First-principles data

Crystal	Symmetry	Method	Remark	Magnetic moment [μB/atom]
Ca8H (calcium hydride)	Fm-3m, #225	DFT-r2SCAN	-	0.00
RbNaZn2Sb2 (rubidium sodium zinc antimonide)	P-3m1, #164	DFT-r2SCAN	-	0.00
B2S4Sr	R-3, #148	DFT-r2SCAN	-	0.00
CaCl2N2Sr3	Cm, #8	DFT-HSE06	-	0.00
B2HfMnO6	R-3, #148	DFT-PBE	-	0.00
W4Be2C5	R-3m	DFT-r2SCAN	-	0.00
NaAlI4	Pnma	r2SCAN+rVV10	-	0.00
BaMgH4 (barium magnesium hydride)	Cmcm, #63	DFT-r2SCAN	-	0.00
BaAl2Si2 (barium aluminum silicide)	I4/mmm, #139	DFT-r2SCAN	-	0.00
intermetallic Hf4Os3Pd	Im-3m, #229	DFT-PBE	-	0.00
RbNa3Pd2C4 (rubidium sodium palladium carbide)	P3m1, #156	r2SCAN+rVV10	-	0.00
Cs2AgYCl6 (cesium silver yttrium chloride)	Fm-3m, #225	DFT-r2SCAN	-	0.00
S2SeTeW2	Pmn2_1, #31	vdW-DF3-opt2	-	0.00
FrTlLu2Se4 (francium thallium lutetium selenide)	P2/m, #10	HSEsol	-	0.00
K2NiF4-type Ca2GeO4	-	r2SCAN+rVV10	-	0.00
NaTl2InF6 (sodium thallium indium fluoride)	Fm-3m, #225	r2SCAN+rVV10	-	0.00
ZrV2H4 (zirconium vanadium hydride)	I4_1/a, #88	DFT-PBE	-	0.00
CaFe3O6 (calcium iron oxide)	R-3, #148	r2SCAN+U	-	0.10
Ti6RhGe	F4132	DFT-PBEsol	-	0.00
CdI2-type GeI2	P-3m1	DFT-r2SCAN	-	0.00
La3BiS6 (lanthanum bismuth sulfide)	Pmn2_1, #31	r2SCAN+rVV10	-	0.00
ZnVF6 (zinc vanadium fluoride)	P-1, #2	r2SCAN+U	the magnetic order is undecided	0.12
intermetallic Pd5Bi4	Pmm2, #25	DFT-r2SCAN	-	0.00
PrAuSb2	P4/nmm	r2SCAN+rVV10	4f moments left out	0.00